Within HSE06, a substitutional carbon impurity at the oxygen site (C_O) in monoclinic SI2O6 [No. 15] (8f (0.02, 0.36, 0.15)) (remark: further charges may be stable) is found to have a transition level above valence band (0/-1) of 1.44 eV, a transition level below conduction band (0/-1) of 1.64 eV, a transition level above valence band (-1/-2) of 2.03 eV and a transition level below conduction band (-1/-2) of 1.05 eV.
Within r2SCAN with HSE06 band edges, a substitutional tin impurity at the antimony site (Sn_Sb) in tetragonal Ti2FePtSb2 [No. 122] (at the chemical potential limit most favorable to the defect) is found to have a formation energy with Fermi level in mid gap of 0.11 eV.